amorphous Si28B6P4O75 (BPSG, 3 B : 2 P : 14 Si), reaction B-O + H2 → B-H + H-O of one molecule with one B-O bond, at one 1.36 Å bond picked for a low product, with the attacked B bonded to 3 O, and the leaving O to 1 B and 1 Si at an angle of 149° to the bond, with the molecule beside it, before it reacts by r2SCAN+rVV10 (remark: the glass is a bond-switching model) → distance from the attacked B to the leaving O 1.37 Å, distance from the attacked B to the molecule's attacking H 3.18 Å, distance from the molecule's attacking H to the transferred H 0.75 Å, distance from the leaving O to the transferred H 4.22 Å
BSG oxide with a 4:15 B-to-Si atomic ratio (simulation cell Si30B8O72), reaction B-O + NH3 → B-NH2 + H-O of one molecule with one B-O bond, final state of the reaction at a single representative bond with d(B–O) = 1.36 Å, ∠B–O–Si = 145°, attacked B bonded to 3 O, leaving O to 1 B + 1 Si by r2SCAN+rVV10 (remark: the glass is a bond-switching model) → distance from the attacked B to the leaving O 2.92 Å, distance from the attacked B to the molecule's N 1.42 Å, distance from the molecule's N to the transferred H 1.70 Å, distance from the leaving O to the transferred H 0.99 Å